1. Mg2SSe (No. 115): revPBE+D3(BJ) (remark: doubtful: the cell isn't fully relaxed) atomic volume 24.0 Å³/atom
2. Cd2SeTe (R-3m), +2.4% biaxial strain in the (0001) plane: PET-MAD-S 1.6 (machine-learned potential) atomic volume 26.2 Å³/atom